Calculated properties

Crystal & Symmetry & Method & Remark & Result \\
\hline
VB3 & #166 & r2SCAN & metallic, and in good metals electrons carry most of the heat & electronic thermal conductivity from the Wiedemann–Franz law at 300 K 20 W/m-K; B/G ratio 1.18; longitudinal wave velocity 11.5 km/s; sound velocity vT (shear mode) 7.26 km/s; vm 7.99 km/s; characteristic Debye temperature Θ 1202 K; lower limit of lattice thermal conductivity 3.7 W/m-K \\
YbGa2H2 & #164 & r2SCAN & - & ⟨V_Bader⟩(Yb) 16.2 Å3; ⟨V_Bader⟩(Ga) 18.6 Å3; ⟨V_Bader⟩(H) 7.0 Å3 \\
La5Y3As8 & #166 & r2SCAN+rVV10 & - & nearest-neighbour Y–As distance 2.96 Å; nearest-neighbour La–As distance 3.02 Å \\
SrCaRhSi & #160 & r2SCAN+rVV10 & - & Ca quadrupolar coupling constant CQ (absolute value) 0.154 MHz; highest nuclear quadrupole resonance frequency of calcium 0.033 MHz; EFG tensor eigenvalue Vzz for Rh 6.24 ×10²¹ V/m²; EFG asymmetry parameter η at the Rh site 0.00; EFG tensor eigenvalue Vzz for Si 4.57 ×10²¹ V/m²; EFG asymmetry parameter η at the Si site 0.00 \\